Computed values

an isolated pair of neutral Ba and Hf atoms, lowest electronic state found, relative to the separate atoms
functional: scalar-relativistic LDA
remark: not checked against measurements; lacks spin-orbit coupling, which matters here
interaction energy at a separation of 1.8 Å: 10.47 eV
interaction energy at a separation of 2 Å: 3.464 eV
interaction energy at a separation of 2.2 Å: 0.298 eV
interaction energy at a separation of 2.4 Å: -0.931 eV
interaction energy at a separation of 2.6 Å: -1.342 eV